Computed values

Within HSE06, NaAgTa2N4 (P1) is found to have a calculated direct band gap of 2.977 eV.

Within HSE12, rhombohedral PtN$_{2}$O$_{2}$ (R-3m, #166) is found to have a calculated direct band gap of 4.443 eV.

Within PBEsol, brookite titanium dioxide is found to have a calculated direct band gap of 2.342 eV. Measurements on TiO2 (Pbca) find a band gap of 3.0 eV (brookite).

Within HSE06, rhombohedral Si$_{5}$GeSn$_{4}$ (R3m, #160) (remark: doubtful) is found to have a calculated direct band gap of 0.296 eV.